{"formula": "CoFe3Al", "sg": "Cm", "xc": "EAM (force field)", "remark": "doubtful: the cell and its end members may not have kept one structure", "alloy formation enthalpy from the I4/m parent compounds Fe4Co and Al4Co [meV per atom]": -100.2}